Simulation summary

## BHfNiRu$_2$ [P4/mmm]
r²SCAN results
hafnium electric field gradient (V$_{zz}$): -7.98 ×10²¹ V/m²
asymmetry parameter of the electric field gradient at Hf: 0.00
Hf NQCC (absolute value): 650 MHz
frequency of the uppermost Hf NQR line: 139 MHz
nickel electric field gradient (V$_{zz}$): 1.85 ×10²¹ V/m²
asymmetry parameter of the electric field gradient at Ni: 0.00

## Ta3Be2B4 [C2/m]
r²SCAN results
beryllium electric field gradient (V$_{zz}$): -0.03 ×10²¹ V/m²

## AsCa$_2$FeO$_6$ [P4mm]
r2SCAN+U results
calcium electric field gradient (V$_{zz}$): 1.40 ×10²¹ V/m²
asymmetry parameter of the electric field gradient at Ca: 0.64
Ca NQCC (absolute value): 1.38 MHz
frequency of the uppermost Ca NQR line: 0.283 MHz
iron electric field gradient (V$_{zz}$): -2.22 ×10²¹ V/m²
asymmetry parameter of the electric field gradient at Fe: 0.00

## Br$_4$Cs$_2$I$_2$Pd [I4/mmm]
r2SCAN+rVV10 results
cesium electric field gradient (V$_{zz}$): 3.41 ×10²¹ V/m²
asymmetry parameter of the electric field gradient at Cs: 0.00
Cs NQCC (absolute value): 0.283 MHz
frequency of the uppermost Cs NQR line: 0.061 MHz
iodine electric field gradient (V$_{zz}$): 120 ×10²¹ V/m²
asymmetry parameter of the electric field gradient at I: 0.00

## CrO$_{12}$Sr$_4$Ta$_3$ [Im-3m]
r2SCAN+U results
strontium electric field gradient (V$_{zz}$): -2.08 ×10²¹ V/m²
asymmetry parameter of the electric field gradient at Sr: 0.00
Sr NQCC (absolute value): 15.4 MHz
frequency of the uppermost Sr NQR line: 2.56 MHz
chromium electric field gradient (V$_{zz}$): 0.00 ×10²¹ V/m²
tantalum electric field gradient (V$_{zz}$): -1.78 ×10²¹ V/m²

## C$_5$H$_{10}$N$_3$O$_4$P [P-1]
r2SCAN+rVV10 results
phosphorus electric field gradient (V$_{zz}$): -3.91 ×10²¹ V/m²
asymmetry parameter of the electric field gradient at P: 0.40

## BaCl$_3$H [P2$_1$/c]
r2SCAN+rVV10 results
barium electric field gradient (V$_{zz}$): -8.47 ×10²¹ V/m²
asymmetry parameter of the electric field gradient at Ba: 1
Ba NQCC (absolute value): 48.4 MHz
frequency of the uppermost Ba NQR line: 27.9 MHz
hydrogen electric field gradient (V$_{zz}$): 1.14 ×10²¹ V/m²
asymmetry parameter of the electric field gradient at H: 0.07

## BrCuO$_2$Ra$_2$ [R-3m]
r2SCAN+rVV10 results
radium electric field gradient (V$_{zz}$): 30.6 ×10²¹ V/m²
asymmetry parameter of the electric field gradient at Ra: 0.00
copper electric field gradient (V$_{zz}$): -10.5 ×10²¹ V/m²
asymmetry parameter of the electric field gradient at Cu: 0.00
Cu NQCC (absolute value): 56.0 MHz
frequency of the uppermost Cu NQR line: 28.0 MHz